Compound & Symmetry & System & Theory & Remark & Vacuum work function [eV] \\
\hline
CoFe$_{3}$Mn & - & (010)-oriented slab, thickness t ≈ 8 Å (ordered-cell indices), Pt substitution at the outermost Mn sites & DFT-HSE06 & doubtful & 4.8 \\
ZnRh$_{2}$Ta (100) surface & I4/mmm & 10.2 Å thick & DFT-PBEsol & - & 4.7 \\
HfTa4Nb5 & P4/mmm & (101) surface, 12.9 Å film & DFT-HSE06 & - & 3.7 \\
MoTi$_{4}$ (001) surface & P2$_{1}$/m & 8.0 Å thick & DFT-r2SCAN & - & 3.3 \\
Pd$_{4}$WV (110) surface & P4/mmm & 7.7 Å thick & DFT (LDA) & - & 4.8 \\
MgLa2Pt2Al3 & Cm & (010) surface, 4.3 Å film & DFT-HSE06 & - & 3.4 \\
NiAl2 & C2/m & (100) surface, 12.8 Å film & DFT-PBEsol & - & 4.5 \\
V$_{5}$Ge (100) surface & Cmmm & 6.2 Å thick & BLYP & - & 4.0 \\
ZnSr$_{4}$Ba (110) surface & P4/mmm & 8.5 Å thick & DFT-HSE06 & - & 2.6 \\
Sc2PdCu2 & P4/mbm & (100) surface, 13.7 Å film & DFT-HSE06 & - & 3.1 \\
ReWS$_{4}$ & - & two-dimensional structure & TASK & - & 4.0 \\
Al$_{3}$Cu$_{2}$CoZrSc$_{2}$ (010) surface & Amm2 & 17.0 Å thick & DFT-PBEsol & - & 3.4 \\
Ti$_{2}$ZrHfN$_{4}$ (11$\bar{2}$0) surface & R$\bar{3}$m & 6.2 Å thick & DFT-HSE06 & - & 2.9 \\
MnRhSe$_{4}$ & P2/m & two-dimensional structure, layer count 1 & MS0 & - & 5.6 \\
B2 iron monosilicide (110) surface & - & 13.5 Å thick & r2SCAN+rVV10 & - & 5.0 \\
SnAg$_{6}$Sr$_{2}$ & - & (10$\bar{1}$0)-oriented slab, thickness t ≈ 10 Å (ordered-cell indices), Au substitution at the outermost Ag sites & sX-LDA & - & 3.0 \\
Au$_{2}$MgCa (110) surface & P4/mmm & 7.2 Å thick & DFT-r2SCAN & - & 3.3 \\
Ni$_{3}$Ru$_{4}$ (001) surface & C2/m & 7.6 Å thick & DFT (LDA) & - & 4.8 \\
Rh$_{3}$V$_{2}$ (001) surface & Immm & 13.7 Å thick & DFT-HSE06 & - & 3.9 \\
Au$_{5}$Ta (100) surface & C2/m & 11.9 Å thick & DFT-PBEsol & - & 4.7 \\
RhHfAs (10$\bar{1}$0) surface & P$\bar{6}$2m & 22.9 Å thick & r2SCAN+D3(BJ)-ATM & - & 3.7 \\
AlCu$_{2}$Pt (010) surface & C2/m & 4.2 Å thick & DFT-r2SCAN & - & 4.3 \\
Ca2RhGeSn & No. 12 & (0 1 0) facet, 4.4 Å film & DFT-r2SCAN & - & 3.3 \\
V$_{5}$Se$_{4}$ (101) surface & I4/m & 12.3 Å thick & r2SCAN+SOC & doubtful: the cells may differ in a second way, such as a distortion that only some of them made, so their differences needn't come from the stated change & 4.0 \\
BiSc$_{6}$O$_{12}$ (10$\bar{1}$1) surface & R$\bar{3}$ & 11.9 Å thick & DFT-PBEsol & - & 6.5 \\
ScSrAs (101) surface & P4/nmm & 11.6 Å thick & DFT-r2SCAN & - & 3.4 \\
Mg5Rh6Bi & - & (010) film, about 13 Å thick ({110} on the underlying cubic axes), with Cd for the outermost Mg & MGGAC & - & 4.5 \\
In$_{6}$Ni$_{4}$La (100) surface & I$\bar{4}$2m & 10.0 Å thick & BEEF-vdW & - & 4.3 \\
PtSbSe (11$\bar{2}$0) surface & P3m1 & 15.5 Å thick & DFT-HSE06 & - & 5.1 \\
PtAg3Zn4 & - & (110) film, about 8 Å thick & DFT-r2SCAN & doubtful & 4.5 \\
AlAg$_{8}$ (100) surface & I4/mmm & 8.5 Å thick & r2SCAN+D4 & - & 4.2 \\
ordered Mn$_{2}$Ga$_{0.5}$Al$_{0.5}$ & - & (100)-oriented slab, ~8 Å thick ({110} of the parent tetragonal lattice), outermost Al replaced by Si & DFT-HSE06 & doubtful & 4.3 \\